First-principles data

Crystal, Symmetry, System, Method, Remark, Result, observed
magnesium tantalate, P4_2/mnm, uniaxial strain ∥ [110]: +1.6%, MACE-MPA-0+D3(BJ) (machine-learned potential), -, E(ε) − E(0) 3.128 meV/atom; stress along the uniaxial loading direction (positive for tension) 5.339 GPa, -
Pd, Cmcm, -, BEEF-vdW, -, "near-Fermi-level density of states (DOS, window half-width ≈ 0.4 eV) 1.969 states/eV per atom", -
RbLi2BiBrCl5, P1, -, r²SCAN, -, static dielectric constant κ 10, -
ZrNb2Si2C5, R3m, -, PBEsol, doubtful: the cell is unstable against strain in DFT, elastic stiffness c11 317.3 GPa; elastic stiffness c12 116.0 GPa; elastic stiffness c13 121.8 GPa; elastic stiffness c33 328.4 GPa; elastic stiffness c44 -17.22 GPa, -
HfTi2S3Se3, P3m1, -, r²SCAN+D3(BJ), -, volume per atom 22 Å^3/atom, -
Ti2W3, R-3m, -, r²SCAN, -, phonon-limited basal-plane resistivity at room temperature 28.66 micro-ohm cm; c-axis resistivity due to electron-phonon scattering at room temperature 26.89 micro-ohm cm; λ_e-ph 0.614; electron mean free path λ (300 K) 3.377 nm, -
RbK2ScBr6, R3, -, MACE-MPA-0 (machine-learned potential), -, elastic stiffness c44 5.72 GPa; isotropic Poisson ratio (VRH) 0.327; longitudinal wave velocity of the polycrystalline aggregate 2.502 km/s; transverse elastic wave velocity in the polycrystal 1.268 km/s; Debye temperature Θ_D from the average sound velocity 124.1 K, -
NiAgGaAl, F-43m, constrained to the NiCuGaAl lattice, r²SCAN+rVV10, -, "near-Fermi-level density of states (DOS, window half-width ≈ 0.2 eV) 0.204 states/eV per atom; mean Fermi velocity ⟨v_F⟩ 11.68 10⁵ m/s; largest local magnetic moment (spin contribution) 0.000 Bohr magnetons", -
InLaCuGa2, I-4m2, -, MACE-MPA-0 (machine-learned potential), -, polycrystalline shear modulus in the Voigt-Reuss-Hill approximation 38.92 GPa; E_Hill 99.19 GPa; elastic stiffness c11 123.0 GPa; elastic stiffness c12 39.43 GPa; elastic stiffness c13 55.81 GPa; elastic stiffness c33 111.2 GPa, -
K2AuBr2Cl2, Cmmm, -, r²SCAN, -, largest normal-mode wavenumber at the simulation cell's Brillouin-zone center 261.8 cm^-1; formation energy referenced to the P4/mmm phases of K2AuBr4 and K2AuCl4 -0.045 meV/atom, -
Ba2TiPdO6, Fm-3m, -, PBEsol, doubtful, mean electronic dielectric constant ε_∞ 10.27; Tr(κ_L)/3 at room temperature 6.055 W/mK; average κ_L at room temperature (isotopically pure) 6.089 W/mK; long-wavelength index of refraction (isotropic average) 3.205, -
cinnabar (mercuric sulfide), P3_221, -0.8% (11-20) biaxial strain, LDA, -, calculated lowest direct band-gap energy E_dir 1.056 eV, "unstrained HgS (α (cinnabar), P3121): band gap 2.03 eV (298 K, direct)"
Hg3ZnS2Te2, Pmm2, +2.4% biaxial strain in the (001) plane, PET-OMat-S+D3(BJ) (machine-learned potential), -, "E(ε) − E(0) 3.774 meV/atom; average in-plane normal stress (+ tensile, − compressive) 0.868 GPa", -
HfZrPtS6, P3m1, -, LDA, -, frequency of the lowest Γ-point optical mode (negative values denote imaginary frequencies) 33.16 cm^-1, -
Ge3C, P6_3mc, -, GFN1-xTB (tight binding), without LO-TO splitting, highest-frequency Γ mode without LO–TO splitting 519 cm^-1, -
Mg2Cd3SSe4, R3m, +0.75% (0001) biaxial strain, rev-vdW-DF2, -, calculated lowest direct band-gap energy E_dir 0.974 eV, -
Mg3S2Se, Immm, -, r²SCAN, -, unit-cell parameter a 3.740 Å; cell length b 5.301 Å; unit-cell edge length c 11.23 Å; volumetric mass density 3.221 g/cm3; mean distance to the closest neighbouring atom 2.606 Å, -
Sr4Sb2O, I4mm, constrained to the Sr4Bi2O lattice, r²SCAN, without LO-TO splitting, highest-frequency Γ mode without LO–TO splitting 275 cm^-1, -
YNi2Al3, P6/mmm, -, LDA (VWN), -, "near-Fermi-level density of states (DOS, window half-width ≈ 0.2 eV) 0.523 states/eV per atom", -
Cu3AuAg8, C2/m, -, r²SCAN, doubtful: the cell and its end members may not have kept one structure, formation energy referenced to the Immm phases of AuAg2 and CuAg2 21.10 meV/atom, -
gamma′-Co3Al, -, -, r²SCAN, -, net spin moment 1.1 μ_B/atom, -
Fr2BaSrF6, Fm-3m, -, r²SCAN, doubtful, m_h* (harmonic average over directions) 1.529 mₑ, -
MoPt2-type VPt2, Immm, -1% (001) biaxial strain, r²SCAN, -, frequency of the lowest Γ-point optical mode (negative values denote imaginary frequencies) 110.9 cm^-1, -
ZrRu3C, Pm-3m, -, SOGGA, -, frequency of the lowest Γ-point optical mode (negative values denote imaginary frequencies) 168.6 cm^-1, -